Calculated properties

Compound & Space group & Theory & Orientationally averaged effective hole mass (harmonic average) [mₑ] \\
\hline
CsYCdSe$_3$ & Cmcm & LDA & 0.412 \\